Computed values

Mg2AgPd3Zn2 (Fmmm, no. 69); PET-OMat-S (machine-learned potential); polycrystalline shear modulus in the Voigt-Reuss-Hill approximation: 38.64 GPa; polycrystalline Young's modulus (Hill): 103.2 GPa; Γ-point frequency of the computational cell's topmost phonon branch: 284.7 cm^-1; ΔH_mix relative to MgAg2Zn (P4/mmm) and MgPd2Zn (P4/mmm): 10.19 meV/atom; polycrystalline Poisson's ratio ν (Hill average): 0.335; polycrystalline P-wave velocity: 4.393 km s⁻¹